Calculated properties

Q: What does PBEsol give for Mo2GaC MAX phase (DFT-r2SCAN optimised crystal structure)?
A: The ballistic conductance per unit area across the (0001) plane is 0.564 ×10¹⁵ S/m², the ballistic conductance per unit area across the (10-10) plane is 0.916 ×10¹⁵ S/m², the ballistic conductance per unit area across the (11-20) plane is 0.918 ×10¹⁵ S/m² and the ballistic conductance per unit area across the (10-11) plane is 0.908 ×10¹⁵ S/m².

Task: estimate the r²SCAN on r²SCAN+rVV10 geometries result for a Si atom (in C3H9Si; bonded to 3 C, and to N of the surface) of the adsorbed product of the step SiMe3(NMe2) → SiMe3* + NMe2* on bare TiN(100) (coverage 0.86 per nm²) (remark: the product may have lower forms; the hole is probably overscreened in this small cell).
Answer: Bader charge on Si in the core-hole state, including the charge of the hole 2.08 e and Bader electrons gained by the adsorbate upon core-hole creation (overestimates the charge transfer) 0.69

Task: estimate the transition-state theory on rev-vdW-DF2//r²SCAN+rVV10 result for the reaction O-H* + Hf(NMe2)4 → O-Hf(NMe2)3* + HNMe2 (Hf(NMe2)4 = tetrakis(dimethylamido)hafnium) on disordered RuO2 layer on Ru(0001), with 3.8 OH per nm² (a model of ruthenium's native oxide) (1.57 nm² cell, gas at 10 Pa) (remark: this method missed its lab check on sticking probabilities; a structure isn't fully relaxed; includes a change of the surface's moments; includes a rearrangement of the surface; its electronic state is in doubt; one patch of a glass that a learned potential made).
Answer: Arrhenius parameter Ea for the rate constant from the adsorbed state at 250 °C 0.21 eV and log k (base 10, k in s⁻¹) for the surface reaction from the adsorbed state at 250 °C 11.5

Task: estimate the B2GP-PLYP-D3(BJ)//ωB97X-D3(BJ) result for gaseous MnCl(CO)3⁻ (doublet, anion of: tricarbonylchloromanganese) (remark: spin-contaminated).
Answer: electronic energy of the S = 3/2 state relative to the S = 1/2 state 1.07 eV